Calculated properties

BaSrLiReO6 (space group F-43m) | DFT (PBE) | crystal density: 6.486 g/cm³ | average nearest-neighbour interatomic distance: 2.117 angstrom | unit cell dimension a: 8.075 angstrom | average distance from Ba to its 12 nearest neighbors: 2.857 angstrom | average distance from Sr to its 12 nearest neighbors: 2.857 angstrom
AlIn5P5As (space group P1) | DFT (PBE) | crystal density: 4.446 g/cm³ | average nearest-neighbour interatomic distance: 2.503 angstrom | unit cell dimension a: 7.227 angstrom | cell length b: 7.227 angstrom | c lattice constant: 8.018 angstrom | average distance from In to its 4 nearest neighbors: 2.590 angstrom
Y3LuO3S3 (space group Pm) | DFT (PBEsol) | crystal density: 5.356 g/cm³ | average nearest-neighbour interatomic distance: 2.357 angstrom | unit cell dimension a: 6.348 angstrom | cell length b: 3.726 angstrom | c lattice constant: 7.706 angstrom | β (conventional cell): 94.73 degrees
ordered Ga1.5Al0.5NAs (space group Cmm2) | DFT-LDA | crystal density: 5.433 g/cm³ | average nearest-neighbour interatomic distance: 2.084 angstrom | unit cell dimension a: 7.060 angstrom | cell length b: 7.116 angstrom | c lattice constant: 5.038 angstrom | average distance from As to its 4 nearest neighbors: 2.353 angstrom
NaLi3H4 (space group Pm-3m) | DFT (PBEsol) | crystal density: 1.030 g/cm³ | average nearest-neighbour interatomic distance: 2.128 angstrom | unit cell dimension a: 4.257 angstrom | average distance from Na to its 6 nearest neighbors: 2.128 angstrom | average distance from Li to its 6 nearest neighbors: 2.128 angstrom
ringwoodite (magnesium orthosilicate) | DFT (PBEsol) | crystal density: 3.547 g/cm³ | average nearest-neighbour interatomic distance: 1.785 angstrom | unit cell dimension a: 8.077 angstrom | average distance from Si to its 4 nearest neighbors: 1.673 angstrom; vs experiment: density 3.56 g/cm³ (ringwoodite), a = 8.082 Å (spinel)
RbAgC2N2 (space group R-3) | DFT (PBE) | crystal density: 2.458 g/cm³ | average nearest-neighbour interatomic distance: 1.631 angstrom | unit cell dimension a: 8.011 angstrom | c lattice constant: 26.84 angstrom | average distance from Ag to its 2 nearest neighbors: 2.036 angstrom
CdAlGaSe4 (space group I-4) | DFT (r2SCAN) | crystal density: 4.780 g/cm³ | average nearest-neighbour interatomic distance: 2.442 angstrom | unit cell dimension a: 5.821 angstrom | c lattice constant: 10.76 angstrom | average distance from Ga to its 4 nearest neighbors: 2.421 angstrom | average distance from Al to its 4 nearest neighbors: 2.402 angstrom
ordered Ga0.75Al0.25As0.25P0.5Sb0.25 (space group Pmm2) | DFT (PBEsol) | crystal density: 4.521 g/cm³ | average nearest-neighbour interatomic distance: 2.422 angstrom | unit cell dimension a: 4.006 angstrom | cell length b: 8.018 angstrom | c lattice constant: 5.658 angstrom | average distance from As to its 4 nearest neighbors: 2.442 angstrom
HfZrTiGeO8 (space group I-4) | DFT (PBEsol) | crystal density: 6.884 g/cm³ | average nearest-neighbour interatomic distance: 1.867 angstrom | unit cell dimension a: 4.899 angstrom | c lattice constant: 10.42 angstrom | average distance from Ti to its 4 nearest neighbors: 1.853 angstrom | average distance from Ge to its 4 nearest neighbors: 1.777 angstrom
In5GaPSbAs4 (space group Cm) | DFT (PBE) | crystal density: 5.208 g/cm³ | average nearest-neighbour interatomic distance: 2.612 angstrom | unit cell dimension a: 14.41 angstrom | cell length b: 4.349 angstrom | c lattice constant: 12.33 angstrom | β (conventional cell): 115.2 degrees
InAlO3 (space group R32) | DFT (PBE) | crystal density: 5.777 g/cm³ | average nearest-neighbour interatomic distance: 1.991 angstrom | unit cell dimension a: 5.240 angstrom | c lattice constant: 13.76 angstrom | average distance from In to its 6 nearest neighbors: 2.205 angstrom